Relaxed structures from a DFT study of interstitial N in InAlP2 (P-4m2)

They can include metastable forms and reference structures, such as a clean host or a free molecule. Learned potentials proposed many of the starting structures, and made any amorphous part.

A periodic cell (Al12In12NP24, charge -3), relaxed in r2SCAN with forces of up to 0.15 eV/Å left:
49
Lattice="-4.0164 -8.0328 -5.6938 4.0164 -8.0328 5.6938 -8.0328 4.0164 5.6938" pbc="T T T"
Al -6.101 -5.954 -2.824
P -2.005 -11.904 -1.693
P -2.057 -4.176 -1.683
P -6.001 -8.035 -1.58
P -6.15 -3.999 -1.465
P -2.001 -8.037 -1.337
In -3.931 -12.036 -0.057
In -0.082 -12.008 -0.061
In -0.102 -4.092 -0.091
In -4.015 -4.027 -0.076
In -7.984 -8.02 0.003
In -4.029 -8.01 0.069
In 0.015 -8.046 0.103
In -11.868 -4.035 0.158
In -8.254 -3.998 0.193
P -0.194 -13.94 1.522
N -10.078 -4.015 1.472
P -0.144 -2.172 1.509
P -4.012 -2.026 1.541
P 0.009 -10.066 1.594
P -4.016 -10.049 1.553
P -7.861 -6.112 1.587
P -3.983 -5.985 1.593
P 0.046 -6.017 1.582
P -7.9 -1.894 1.602
Al -10.061 -5.559 2.511
Al -10.085 -2.475 2.518
Al -6.02 -10.062 2.819
Al -2.029 -2.048 2.841
Al -2.014 -10.076 2.873
Al 2.004 -10.1 2.905
Al -5.954 -6.051 2.906
Al -1.964 -6.013 2.851
Al 2.033 -5.988 2.906
Al -5.971 -1.97 2.88
P -6.026 -12.06 3.995
P -1.96 -8.03 4.128
P -5.988 -8.074 4.179
P 2.104 -8.047 4.151
P -6.027 -4.008 4.181
P -2.022 -4.026 4.188
P -5.999 0.037 4.169
In -3.957 -8.038 5.697
In 0.089 -8.048 5.671
In -4.024 -4.019 5.741
P -4.051 -6.038 7.243
P -0.03 -6.028 7.201
P -4.018 -1.992 7.243
Al -2.025 -6.021 8.487

A periodic cell (Al12In12NP24, charge +1, atomic moments summing to 1.1 μB), relaxed in r2SCAN with forces of up to 0.53 eV/Å left:
49
Lattice="-4.0164 -8.0328 -5.6938 4.0164 -8.0328 5.6938 -8.0328 4.0164 5.6938" pbc="T T T"
N -4.028 -6.026 -3.253
Al -5.838 -6.021 -2.625
Al -2.208 -6.019 -2.648
P -2.09 -12.02 -1.669
P -6.012 -8.067 -1.465
P -2.025 -8.072 -1.497
P -6.018 -3.972 -1.45
P -2.023 -3.963 -1.503
In -3.98 -12.071 0.038
In -8.068 -3.982 0.047
In 0.001 -4.015 0.012
In -4.005 -8.064 0.073
In -4.001 -3.953 0.073
P -0.039 -14.058 0.801
P -0.002 -10.081 1.535
P -8.055 -6.016 1.545
P -0.019 -6.023 1.548
P -0.054 -1.964 1.542
P -3.98 -10.069 1.586
P -3.986 -6.007 1.553
P -8.23 -1.996 1.621
P -4.072 -1.976 1.624
Al -6.021 -10.048 2.8
Al -10.077 -5.972 2.794
Al -6.009 -5.983 2.789
Al -1.993 -10.054 2.891
Al -2.008 -6.031 2.882
Al -6.136 -2.001 2.86
Al -2.048 -1.997 2.891
P -5.948 -12.084 4.045
P 1.932 -8.079 4.019
P -5.951 -8.008 4.042
P -6.038 -4.017 4.135
P -6.039 0.011 4.137
P -1.986 -8.044 4.176
P -1.976 -4.02 4.162
In -8.041 -7.715 5.36
In -4.021 -8.065 5.709
In 0.039 -8.041 5.726
In -8.024 -4.008 5.703
In -4.01 -4.027 5.666
In -4.046 0 5.702
P -3.951 -6.036 7.22
P -4.014 -2.021 7.225
P 0.22 -6.042 7.285
Al -5.992 -6.08 8.461
Al -1.886 -6.066 8.471
Al -6.022 -2.015 8.482
In -4.024 -4.34 11.052

A periodic cell (Al12In12NP24, charge +3), relaxed in r2SCAN with forces of up to 0.37 eV/Å left:
49
Lattice="-4.0164 -8.0328 -5.6938 4.0164 -8.0328 5.6938 -8.0328 4.0164 5.6938" pbc="T T T"
P -4.044 -6.063 -3.082
Al -6.66 -6.056 -2.616
P -2.036 -12.12 -1.614
P -6.021 -8.059 -1.632
P -2.004 -8.098 -1.584
P -5.994 -4.058 -1.627
P -1.994 -4.067 -1.603
In -4.022 -8.047 0.004
In -8.053 -4.089 -0.005
In -4.001 -4.09 0.018
N -0.007 -14.094 1.058
P -7.868 -2.032 1.438
P -0.023 -10.172 1.511
P -4.033 -10.088 1.47
P -8.007 -6.077 1.52
P -4.022 -6.074 1.538
P -0.008 -6.062 1.494
P -3.976 -2.039 1.473
P 0.028 -1.964 1.517
Al -6.018 -10.071 2.772
Al -2.047 -10.062 2.756
Al -10.005 -6.091 2.793
Al -6.024 -6.075 2.835
Al -1.997 -6.061 2.8
Al -5.928 -2.061 2.809
Al -2 -2.06 2.759
Al -9.447 -2.072 3.101
P -5.993 -12.056 4.084
P -5.999 -8.105 4.098
P -2.008 -8.079 4.057
P 1.985 -8.066 4.08
P -6.023 -4.061 4.092
P -2.024 -4.042 4.057
P -6.01 -0.029 4.071
In -8.032 -8.093 5.559
In -0.024 -8.101 5.612
In -3.988 -8.025 5.621
In -4.007 -4.054 5.629
In -0.034 -4.018 5.597
In -7.965 -4.096 5.707
In -4.07 -0.062 5.7
In -7.951 -0.003 5.7
P -0.184 -6.053 7.109
P -4.067 -6.053 7.179
P -4.01 -2.072 7.196
Al -6.034 -6.059 8.466
Al -2.115 -6.048 8.491
Al -6.03 -2.057 8.465
In -4.015 -4.046 11.253

A periodic cell (Al12In12NP24, charge -2, atomic moments summing to 0.6 μB), relaxed in r2SCAN with forces of up to 0.11 eV/Å left:
49
Lattice="-4.0164 -8.0328 -5.6938 4.0164 -8.0328 5.6938 -8.0328 4.0164 5.6938" pbc="T T T"
Al -6.095 -5.988 -2.831
P -1.996 -11.907 -1.676
P -2.035 -4.163 -1.663
P -6.014 -8.033 -1.56
P -6.115 -4.013 -1.495
P -2 -8.03 -1.306
In -3.935 -12.034 -0.056
In -0.067 -12.012 -0.054
In -0.079 -4.06 -0.07
In -4.003 -4.036 -0.065
In -8.015 -8.025 -0.001
In -4.044 -8.014 0.082
In 0.031 -8.033 0.121
In -11.906 -4.018 0.082
In -8.208 -4.015 0.101
P -0.159 -13.974 1.528
N -10.07 -4.005 1.489
P -0.111 -2.099 1.523
P -4.01 -2.031 1.54
P -4.013 -10.055 1.558
P 0.013 -10.069 1.599
P -7.894 -6.081 1.571
P -3.991 -5.988 1.597
P 0.04 -5.995 1.594
P -7.93 -1.952 1.581
Al -10.038 -5.574 2.574
Al -10.081 -2.444 2.581
Al -6.021 -10.053 2.809
Al -2.012 -10.068 2.869
Al 2.01 -10.102 2.9
Al -5.967 -6.033 2.899
Al -1.973 -6.014 2.861
Al 2.032 -5.978 2.904
Al -5.978 -2 2.87
Al -2.03 -2.028 2.852
P -6.027 -12.065 3.994
P -1.978 -8.036 4.135
P 2.08 -8.043 4.143
P -6.014 0.019 4.147
P -6.005 -8.065 4.158
P -6.029 -4.011 4.184
P -2.015 -4.018 4.178
In -3.985 -8.052 5.688
In 0.069 -8.053 5.674
In -4.018 -4.022 5.733
P -4.046 -6.051 7.236
P -0.02 -6.029 7.199
P -4.023 -1.994 7.241
Al -2.02 -6.038 8.475

A periodic cell (Al12In12NP24, atomic moments summing to 0.5 μB), relaxed in r2SCAN with forces of up to 0.48 eV/Å left:
49
Lattice="-4.0164 -8.0328 -5.6938 4.0164 -8.0328 5.6938 -8.0328 4.0164 5.6938" pbc="T T T"
N -4.024 -6.024 -3.197
Al -2.052 -9.986 -2.896
Al -5.799 -6.017 -2.626
Al -2.245 -6.018 -2.637
P -2.079 -12.012 -1.684
P -6.028 -8.066 -1.461
P -2.007 -8.074 -1.489
P -2.009 -3.96 -1.489
P -6.038 -3.967 -1.449
In -3.964 -12.078 0.024
In 0.014 -8.047 0.021
In -8.089 -3.97 0.039
In 0.002 -3.999 0.027
In -4.005 -8.067 0.056
In -4.007 -3.947 0.054
P -0.022 -14.06 0.83
P 0.005 -10.093 1.526
P -8.061 -6.008 1.539
P -3.986 -6.003 1.539
P -0.014 -6.027 1.544
P -0.051 -1.954 1.532
P -3.978 -10.072 1.577
P -8.247 -1.992 1.625
P -4.074 -1.972 1.618
Al -6.017 -10.051 2.803
Al -6.011 -5.987 2.783
Al -1.98 -10.057 2.879
Al -2.005 -6.03 2.871
Al -6.143 -1.997 2.855
Al -2.038 -1.99 2.881
P -5.959 -12.096 4.028
P 1.944 -8.09 4.009
P -5.971 -7.999 4.027
P -6.037 -4.016 4.129
P -6.042 0.011 4.136
P -1.988 -8.044 4.168
P -1.976 -4.018 4.156
In -8.052 -7.82 5.415
In -4.04 -8.07 5.69
In 0.053 -8.038 5.709
In -4.008 -4.027 5.667
In -4.049 -0.001 5.707
P -3.95 -6.044 7.212
P -4.021 -2.023 7.229
P 0.234 -6.047 7.279
Al -5.994 -6.083 8.466
Al -1.877 -6.065 8.464
Al -6.032 -2.02 8.494
In -4.022 -4.237 11.105

A periodic cell (Al12In12NP24, charge +2, atomic moments summing to 0.5 μB), relaxed in r2SCAN with forces of up to 0.68 eV/Å left:
49
Lattice="-4.0164 -8.0328 -5.6938 4.0164 -8.0328 5.6938 -8.0328 4.0164 5.6938" pbc="T T T"
N -4.027 -6.023 -3.315
Al -5.849 -5.985 -2.63
Al -2.189 -6.047 -2.65
P -2.108 -12.008 -1.677
P -2.037 -8.084 -1.495
P -5.991 -8.047 -1.486
P -2.037 -3.985 -1.506
P -6.005 -3.959 -1.444
In -3.998 -12.058 0.038
In 0.001 -8.01 0.004
In -8.054 -3.995 0.044
In -4.009 -8.067 0.082
In -4.003 -3.97 0.097
P -0.024 -14.05 0.765
P -8.058 -6.026 1.54
P -0.057 -1.978 1.533
P -3.977 -10.066 1.596
P 0 -10.049 1.566
P -3.996 -6.028 1.582
P -0.03 -6.023 1.555
P -8.233 -2.012 1.615
P -4.073 -1.983 1.63
Al -6.026 -10.058 2.791
Al -10.078 -5.971 2.779
Al -6.036 -5.995 2.806
Al -1.999 -10.035 2.91
Al -2.013 -6.027 2.902
Al -6.137 -2.017 2.858
Al -2.05 -1.991 2.886
P -5.919 -12.097 4.021
P 1.948 -8.049 4.039
P -5.973 -8.042 4.082
P -6.047 -4.027 4.141
P -6.038 0.002 4.126
P -1.984 -8.034 4.195
P -1.982 -4.009 4.162
In -8.091 -7.65 5.375
In -4.018 -8.068 5.727
In 0.041 -8.048 5.741
In -4.015 -4.024 5.661
In -8.027 -0.019 5.692
In -4.041 0.006 5.681
P -3.949 -6.032 7.221
P -4.012 -2.014 7.215
P 0.236 -6.032 7.271
Al -5.972 -6.079 8.476
Al -1.88 -6.083 8.454
Al -6.019 -1.998 8.476
In -3.97 -4.379 11.041

A periodic cell (Al12In12NP24, charge +2, atomic moments summing to 0.6 μB), relaxed in r2SCAN with forces of up to 0.14 eV/Å left:
49
Lattice="-4.0164 -8.0328 -5.6938 4.0164 -8.0328 5.6938 -8.0328 4.0164 5.6938" pbc="T T T"
P -4.046 -6.366 -3.913
N -2.749 -6.813 -2.861
Al -6.165 -6.13 -2.737
P -2.349 -8.046 -1.71
P -6.017 -4.067 -1.567
P -6.105 -8.12 -1.493
P -1.997 -3.775 -1.514
P -1.953 -12.113 -1.437
In -4.042 -4.077 0.007
In -8.028 -4.041 0.017
In -4.173 -8.097 0.113
P -7.752 -1.939 1.433
P -0.043 -10.003 1.468
P -0.011 -6.022 1.517
P -3.926 -2.049 1.524
P -4.028 -10.108 1.59
P -4.02 -6.056 1.574
P -8.021 -6.014 1.603
P 0.02 -2.066 1.616
Al -2.006 -10.075 2.836
Al -10.022 -6.169 2.85
Al -1.994 -6.04 2.834
Al 2.01 -6.005 2.849
Al -9.492 -1.501 2.816
Al -6.028 -10.058 2.88
Al -6.021 -6.038 2.894
Al -1.999 -2.074 2.884
Al -5.864 -1.992 2.86
P -1.945 -8.052 4.085
P 1.988 -7.978 4.148
P -6.02 -3.999 4.126
P -6.001 0.011 4.145
P -6.012 -12.064 4.17
P -5.998 -8.063 4.182
P -2.003 -4.064 4.158
In -8.116 -3.936 5.54
In -3.922 -7.932 5.613
In -8.044 3.838 5.624
In -0.003 -8.069 5.705
In -0.012 -4.062 5.716
In -4.017 -3.992 5.703
In -7.99 0.009 5.687
In -7.921 -8.154 5.832
In -4.068 -0.012 5.773
P -0.026 -6.071 7.248
P -4.011 -5.998 7.239
P -4.016 -2.018 7.286
Al -2.014 -6.024 8.544
Al -6.042 -5.875 8.46

A periodic cell (Al12In12NP24, charge +2, atomic moments summing to 0.6 μB), relaxed in r2SCAN with forces of up to 0.71 eV/Å left:
49
Lattice="-4.0164 -8.0328 -5.6938 4.0164 -8.0328 5.6938 -8.0328 4.0164 5.6938" pbc="T T T"
Al -6.147 -6.55 -3.067
P -2.003 -12.005 -1.58
P -5.493 -4.727 -1.626
P -1.93 -3.998 -1.575
P -6.033 -8.23 -1.497
P -1.978 -8.034 -1.549
In -4 -12.023 -0.029
In -0.05 -11.976 0.026
In -3.972 -8.064 -0.017
In -8.089 -3.871 -0.05
In 0 -8.039 0.051
In -3.66 -4.076 0.228
P -4.081 -10.042 1.542
P -7.978 -5.948 1.452
P -8.032 -1.937 1.541
P -0.045 -13.993 1.643
P -0.098 -10.024 1.65
P -4.004 -6.113 1.608
P -0.011 -6.008 1.558
P -4.022 -2.013 1.566
P 0.019 -1.991 1.552
Al -6.086 -9.979 2.822
Al -9.995 -5.985 2.804
Al 1.961 -9.99 2.862
Al -2.159 -9.947 2.907
Al -6.045 -6.004 2.861
Al -1.983 -6.047 2.88
Al 1.985 -5.992 2.853
Al -1.986 -2.123 2.85
Al -10.016 -2.026 2.879
Al -6.043 -2.031 2.863
P -6.04 -12.002 4.091
N -2.357 -11.435 4.067
P -6.01 0.002 4.107
P -6.079 -8.004 4.16
P -2.067 -7.996 4.192
P 1.986 -7.991 4.163
P -2.024 -4.071 4.163
P -6.047 -4.017 4.157
In -0.042 -8.063 5.67
In -4.08 -7.937 5.715
In -4.037 -3.977 5.696
In -7.954 0.01 5.707
In -4.049 0.01 5.698
P -0.076 -6.029 7.21
P -4.065 -1.976 7.244
P -4.076 -5.961 7.27
Al -2.068 -6.028 8.534
In -4.024 -4.028 11.369

A periodic cell (Al12In12NP24, charge +1, atomic moments summing to 1.1 μB), relaxed in r2SCAN with forces of up to 0.62 eV/Å left:
49
Lattice="-4.0164 -8.0328 -5.6938 4.0164 -8.0328 5.6938 -8.0328 4.0164 5.6938" pbc="T T T"
Al -2.046 -10.086 -2.887
Al -6.044 -6.044 -2.883
P -2.071 -12.092 -1.585
P -2.035 -8.089 -1.614
P -6.074 -8 -1.561
P -6.047 -4.088 -1.571
P -2.041 -4.077 -1.608
In -4.033 -8.105 -0.077
In -4.021 -4.086 -0.04
In -0.055 -4.095 -0.043
In -8.053 -4.048 -0.021
In -3.881 -12.05 0.149
P -0.036 -14.122 1.504
P -0.022 -10.112 1.494
P -4.058 -6.12 1.462
P -0.003 -6.14 1.452
P -8.062 -6.05 1.537
P -4.051 -2.061 1.504
P -0.034 -2.074 1.504
P -8.057 -2.042 1.521
P -4.03 -10.024 1.589
Al -2.031 -6.385 2.656
Al -2.048 -1.806 2.704
Al -1.996 -10.152 2.831
Al 1.976 -10.107 2.801
Al -6.031 -6.099 2.795
Al 1.93 -6.079 2.843
Al -10.073 -2.061 2.793
Al -6.051 -2.034 2.81
Al -6.051 -10.081 2.855
N -2.051 -4.962 3.756
P -6.04 -12.097 4.111
P -2.028 -8.21 4.126
P -6.051 -8.072 4.118
P 1.983 -8.099 4.095
P -6.013 -4.071 4.061
P -6.062 -0.043 4.115
P -2.038 -3.535 4.442
In -8.06 -8.102 5.648
In -0.018 -8.084 5.637
In -8.038 -4.122 5.595
In -4.041 -8.079 5.651
In -4.074 -0.008 5.678
In -4.234 -3.993 5.838
P -4.032 -6.077 7.215
P -0.036 -6.097 7.221
P -4.071 -1.968 7.297
Al -2.037 -6.067 8.525
In -4.04 -4.072 11.336

A periodic cell (Al12In12NP24, charge +1, atomic moments summing to 1.1 μB), relaxed in r2SCAN with forces of up to 0.58 eV/Å left:
49
Lattice="-4.0164 -8.0328 -5.6938 4.0164 -8.0328 5.6938 -8.0328 4.0164 5.6938" pbc="T T T"
Al -2.071 -6.034 -2.856
Al -6.114 -6.018 -2.844
P -6.06 -4.006 -1.571
P -2.073 -4.019 -1.56
P -2.036 -12.053 -1.535
P -6.118 -7.988 -1.509
P -2.043 -8.019 -1.528
In -0.02 -12.054 0.03
In -4.076 -8.034 -0.005
In -0.027 -8.043 0.036
In -8.051 -3.995 -0.01
In -4.074 -4.027 0.004
P 0.522 -2.048 1.242
P -4.042 -10.024 1.54
P -7.953 -6.001 1.543
P -4.021 -6.026 1.543
P -8.129 -1.998 1.539
P -4.205 -2.01 1.511
P -0.072 -14.082 1.572
P -0.039 -10.047 1.57
P -0.03 -6.008 1.578
N -0.94 -1.789 1.804
Al -6.041 -10.005 2.818
Al 1.977 -10.043 2.843
Al -6.14 -2.041 2.823
Al -2.049 -10.027 2.85
Al -5.987 -6.019 2.868
Al -2.053 -5.997 2.856
Al 1.986 -6.021 2.855
Al -2.339 -1.953 2.935
Al -9.791 -6.016 2.976
P -5.999 -12.03 4.073
P -6.063 -8.029 4.145
P -2.052 -8.014 4.126
P 1.951 -8.042 4.142
P -2.079 -3.992 4.145
P -5.999 -0.013 4.07
P -6.074 -4.014 4.155
In -8.03 -11.895 5.549
In -8.025 -0.195 5.519
In -4.051 -8.023 5.686
In -0.065 -8.023 5.696
In -4.068 -4.012 5.711
In -0.061 -3.981 5.68
In -4.075 0.001 5.741
P -4.064 -6.023 7.244
P -0.05 -6.005 7.211
P -4.056 -2.009 7.262
Al -2.047 -6.018 8.497

A periodic cell (Al12In12NP24, charge -1), relaxed in r2SCAN with forces of up to 0.48 eV/Å left:
49
Lattice="-4.0164 -8.0328 -5.6938 4.0164 -8.0328 5.6938 -8.0328 4.0164 5.6938" pbc="T T T"
Al -2.059 -6.08 -2.839
Al -6.036 -5.921 -2.833
P -2.011 -12.112 -1.635
P -2.043 -8.092 -1.568
P -6.058 -7.998 -1.619
P -2.042 -4.044 -1.575
In -4.08 -8.091 -0.042
In -8.034 -4.023 -0.045
In -4.056 -4.002 -0.033
In -0.027 -4.043 -0.025
P -4.092 -10.167 1.379
P 0.036 -10.137 1.417
P -4.065 -6.055 1.446
P -0.032 -14.074 1.526
P -8.043 -6.054 1.502
P 0.005 -6.074 1.467
P -0.022 -2.026 1.516
P -8.086 -2.084 1.597
P -4.017 -2.059 1.588
Al -2.042 -9.951 2.563
Al -2.036 -6.348 2.688
Al -6.02 -10.107 2.765
Al 1.942 -10.052 2.848
Al -10.055 -6.061 2.799
Al -6.02 -6.078 2.784
Al -6.042 -2.053 2.839
Al -2.009 -2.025 2.859
N -2.03 -8.214 3.033
P -2.025 -4.113 3.959
P -6.058 -12.065 4.133
P -2.02 -11.888 4.08
P -5.98 -8.106 4.063
P 1.921 -8.05 4.143
P -6.017 -4.082 4.088
P -6.049 -0.031 4.114
P -2.052 -7.6 4.638
In -0.075 -4.138 5.537
In -8.009 -8.114 5.58
In -8.016 -4.073 5.635
In -3.959 -4.101 5.597
In 3.964 -8.054 5.665
In -4.025 -0.045 5.658
In -4.145 -8.065 5.842
In 0.044 -8.035 5.859
P -4.022 -2.08 7.177
P -4.08 -5.999 7.306
P -0.001 -5.972 7.302
Al -2.037 -6.04 8.541
Al -6.042 -2.067 8.467

A periodic cell (Al12In12NP24, charge +2, atomic moments summing to 0.6 μB), relaxed in r2SCAN with forces of up to 0.18 eV/Å left:
49
Lattice="-4.0164 -8.0328 -5.6938 4.0164 -8.0328 5.6938 -8.0328 4.0164 5.6938" pbc="T T T"
Al -2.026 -10.115 -2.801
Al -6.062 -6.037 -2.829
Al -2.189 -6.142 -2.731
P -2.029 -4.079 -1.558
P -2.04 -12.103 -1.525
P -2.123 -8.13 -1.482
P -6.031 -8.035 -1.531
P -6.038 -4.044 -1.509
In -8.084 -4.203 -0.07
In -0.049 -12.099 0.031
In -8.019 -8.028 0.017
In -4.035 -4.059 0.032
In -0.052 -4.089 0.017
In -0.041 -0.047 0.023
In -4.097 -8.059 0.095
In -0.189 -8.097 0.119
P 0.066 -2.061 1.533
P -3.757 -1.964 1.457
P -0.065 -14.111 1.561
P -4.046 -10.065 1.606
P -0.045 -10.111 1.594
P -8.039 -6.081 1.628
P -0.036 -6.066 1.586
P -4.032 -6.028 1.618
P -8.125 -2.344 1.76
Al 1.972 -10.086 2.848
N -6.822 -2.793 2.8
Al -2.041 -10.071 2.893
Al -6.055 -10.039 2.861
Al -6.035 -6.174 2.86
Al -2.032 -6.055 2.908
Al 1.982 -6.052 2.855
Al -1.866 -2.006 2.872
Al -5.465 -1.573 2.894
P -6.413 -4.011 3.965
P 2.028 -8.067 4.103
P -2.031 -4.014 4.138
P -6.087 -12.016 4.154
P -2.016 -8.078 4.198
P -6.038 0.211 4.194
P -6.009 -8.106 4.261
In 0.053 -7.956 5.64
In -4.121 -3.94 5.56
In -0.033 -4.008 5.722
In -3.947 -8.172 5.837
P -4.099 -6.005 7.17
P -4.066 -2.013 7.233
P -0.027 -6.014 7.255
Al -2.06 -5.902 8.469

A periodic cell (Al12In12NP24, charge +2, atomic moments summing to 0.5 μB), relaxed in r2SCAN with forces of up to 0.47 eV/Å left:
49
Lattice="-4.0164 -8.0328 -5.6938 4.0164 -8.0328 5.6938 -8.0328 4.0164 5.6938" pbc="T T T"
Al -6.052 -6.041 -2.885
P -2.091 -12.038 -1.582
P -6.043 -8.01 -1.57
P -5.994 -3.969 -1.645
P -2.016 -3.947 -1.608
P -1.97 -8.063 -1.472
In -4.052 -7.976 -0.021
In -8.079 -3.987 0.026
In -3.99 -3.966 -0.017
In -0.014 -4.009 -0.018
P -4.242 -10.014 1.481
P -8.033 -6.009 1.533
P -4.069 -5.985 1.522
P 0.034 -14.139 1.612
P -0.652 -10.549 1.646
P -0.054 -6.007 1.59
P -8.019 -1.993 1.567
P -4.029 -1.997 1.551
P 0.003 -2.035 1.574
N 0.625 -9.627 1.712
Al -6.153 -10.029 2.847
Al -10.027 -5.999 2.844
Al -6.053 -6.004 2.835
Al -2.091 -5.993 2.833
Al 1.962 -6.022 2.842
Al -2.019 -1.982 2.836
Al -9.987 -2.007 2.905
Al -6.018 -1.986 2.86
Al -2.541 -9.936 3.031
P -6.026 -12.035 4.13
P -6.022 -8.012 4.149
P -5.988 -4.024 4.144
P -2.031 -3.99 4.106
P -6.034 0.01 4.146
P -2.063 -7.973 4.162
P 2.023 -7.988 4.18
In -8.077 -8.399 5.494
In -0.01 -8.048 5.69
In -3.986 -3.982 5.694
In -0.065 -4.037 5.684
In -7.921 -3.913 5.714
In -4.027 0.018 5.681
In -8.004 3.948 5.712
In -4.046 -7.994 5.766
P -3.942 -5.971 7.243
P -0.003 -6.027 7.218
P -4.099 -1.978 7.235
Al -5.899 -5.894 8.524
Al -1.969 -6.024 8.552

A periodic cell (Al12In12NP24, charge +1, atomic moments summing to 1.1 μB), relaxed in r2SCAN with forces of up to 0.46 eV/Å left:
49
Lattice="-4.0164 -8.0328 -5.6938 4.0164 -8.0328 5.6938 -8.0328 4.0164 5.6938" pbc="T T T"
Al -5.676 -6.012 -2.715
P -1.95 -12.064 -1.573
P -5.93 -8.05 -1.526
P -1.94 -8.041 -1.549
P -5.918 -3.991 -1.502
P -1.936 -4.013 -1.55
In -7.97 -8.009 -0.023
In -3.931 -8.049 0.021
In -11.991 -4.013 0.021
In -7.974 -4.039 -0.024
In -3.918 -3.998 0.035
P 0.204 -14.055 1.545
P -4.006 -10.094 1.536
P 0.006 -10.045 1.538
P -7.987 -6.024 1.535
P -3.991 -6.027 1.531
P 0.04 -6.033 1.541
P -7.947 -2.018 1.518
P -3.958 -1.952 1.542
P 0.072 -2.009 1.548
N -3.086 -13.939 1.881
Al -6.026 -10.052 2.815
Al -1.994 -10.1 2.803
Al 1.988 -10.054 2.84
Al -9.972 -6.019 2.841
Al -5.99 -6.028 2.83
Al -1.985 -6.027 2.788
Al -5.973 -2 2.818
Al -1.944 -1.952 2.798
Al -9.898 -2.014 2.862
P -2.067 -8.058 4.032
P -2.066 -3.99 4.027
P -5.988 -12.055 4.118
P -6.012 -8.046 4.1
P 2.074 -8.028 4.123
P -5.996 -4.01 4.099
P -5.976 0.001 4.121
In -0.03 -8.212 5.467
In -0.032 -3.847 5.47
In -4.021 -8.065 5.659
In -7.985 -8.041 5.699
In -7.971 -4.025 5.685
In -4.014 -3.999 5.661
In -7.973 -0.001 5.702
P -0.484 -6.039 6.889
P -4.104 -6.031 7.178
P -3.995 -2.003 7.203
Al -5.991 -2.012 8.51
Al -2.248 -6.029 8.605

A periodic cell (Al12In12NP24, charge +1, atomic moments summing to 1.1 μB), relaxed in r2SCAN with forces of up to 0.56 eV/Å left:
49
Lattice="-4.0164 -8.0328 -5.6938 4.0164 -8.0328 5.6938 -8.0328 4.0164 5.6938" pbc="T T T"
Al -5.987 -6.01 -2.832
P -5.973 -8.006 -1.554
P -1.984 -11.913 -1.542
P -1.958 -8.011 -1.518
P -1.958 -4.122 -1.488
P -5.991 -4.006 -1.542
In -3.986 -12.02 0.001
In -7.984 -7.978 -0.025
In -3.975 -8.013 0.013
In -7.998 -3.992 -0.002
In -4 -4.04 0.022
P -7.997 -5.99 1.543
P -8.01 -1.986 1.549
P 0.027 -1.94 1.542
P 0.03 -13.977 1.572
P -3.958 -10.023 1.555
P 0.027 -10.028 1.555
P -3.964 -6.025 1.583
P 0.106 -6.007 1.632
P -4.016 -2.073 1.637
Al -5.967 -10.006 2.821
Al -5.992 -6.006 2.845
Al -10 -5.943 2.838
Al -1.968 -10.049 2.859
Al -1.943 -5.985 2.863
Al -10 -2.042 2.86
Al -6.038 -2.015 2.893
Al -1.963 -1.98 2.869
P -5.983 -12.018 4.106
P -6.001 -8.014 4.128
P -1.99 -8.02 4.127
N 2.488 -7.185 4.106
P -5.995 0.014 4.146
P -6.008 -4.018 4.16
P -1.974 -3.99 4.157
P 1.866 -8.645 4.43
In -7.894 -11.91 5.716
In -8.008 -7.987 5.663
In -4.01 -8.023 5.679
In -7.979 -3.97 5.735
In -3.999 -3.978 5.691
In -7.96 0.017 5.749
In -0.224 -8.072 5.902
P -3.981 -6.007 7.237
P -3.934 -1.951 7.204
P 0.031 -5.991 7.264
Al -5.994 -6.328 8.417
Al -1.99 -6.017 8.558
Al -5.864 -1.824 8.569

A periodic cell (Al24In24NP48, charge -1), relaxed in r2SCAN with forces of up to 0.17 eV/Å left:
97
Lattice="0 8.0328 11.3876 8.0328 -12.0491 0 8.0328 12.0491 0" pbc="T T T"
In 8.038 -4.027 0
In 12.054 -4.014 0.01
In 12.065 0.017 0.008
In 16.05 0.016 0.008
In 8.048 3.992 0.003
In 8.032 8.036 0.005
P 8.036 -6.039 1.547
P 4.01 -2.011 1.539
P 8.036 -2.014 1.542
P 12.052 -1.995 1.544
P 3.951 1.939 1.458
P 8.095 1.932 1.463
P 3.988 6.014 1.516
P 8.06 6.016 1.517
P 12.043 6.012 1.545
P 8.028 10.053 1.542
P 8.026 -10.032 1.561
P 12.052 2.019 1.561
Al 6.022 2.107 2.607
Al 6.023 5.728 2.745
Al 6.022 -5.998 2.832
Al 10.051 -6.039 2.843
Al 10.044 -2.02 2.839
Al 6.021 -1.937 2.836
Al 2.013 1.988 2.837
Al 10.031 1.993 2.841
Al 10.028 6.012 2.842
Al 10.033 10.029 2.837
Al 14.054 2.032 2.853
Al 6.023 10.051 2.861
N 6.031 3.853 3.045
P 6.027 7.991 4.009
P 6.025 -3.974 4.115
P 10.052 -4.03 4.135
P 2.007 -0.014 4.139
P 10.044 -0.011 4.137
P 14.057 0.025 4.138
P 6.025 0.134 4.075
P 2.037 3.995 4.143
P 10.01 3.999 4.149
P 14.058 4.044 4.135
P 10.032 8.02 4.135
P 6.021 4.432 4.651
In 4.085 8.001 5.631
In 7.967 7.997 5.63
In 8.034 -4.018 5.67
In 4.038 0.016 5.658
In 8.012 0.02 5.657
In 12.052 -0.009 5.694
In 0.009 4.001 5.676
In 12.04 4.001 5.676
In 12.049 8.029 5.671
In 8.03 12.042 5.694
In 3.914 4.011 5.867
In 8.127 4.015 5.864
P 8.022 -6.032 7.218
P 8.019 -2 7.205
P 12.051 2.001 7.245
P 12.057 6.016 7.22
P 4.02 10.014 7.215
P 8.026 10.01 7.212
P 12.059 10.046 7.207
P 8.027 14.051 7.246
P 3.987 1.948 7.306
P 8.057 1.954 7.304
P 3.981 6.083 7.316
P 8.066 6.081 7.316
Al 6.022 -2.019 8.521
Al 10.032 -2.014 8.5
Al 14.055 6.015 8.525
Al 6.023 10.042 8.523
Al 10.042 10.038 8.499
Al 6.021 14.048 8.549
Al 6.022 1.991 8.559
Al 10.059 1.988 8.568
Al 1.97 6.04 8.55
Al 6.022 6.025 8.553
Al 10.075 6.039 8.555
Al 10.016 14.037 8.569
P 6.025 -0.023 9.838
P 10.04 -0.028 9.82
P 2.002 4.021 9.833
P 6.025 4.006 9.838
P 10.049 4.019 9.838
P 14.058 4.017 9.834
P 1.957 8.041 9.814
P 6.027 8.033 9.825
P 10.094 8.044 9.812
P 14.056 8.027 9.822
P 6.023 12.037 9.84
P 10.036 12.024 9.823
In 3.981 7.986 11.321
In 8.07 7.983 11.321
In 8.038 -0.01 11.379
In 4.011 4.007 11.386
In 3.994 12.029 11.383
In 12.042 12.041 11.378
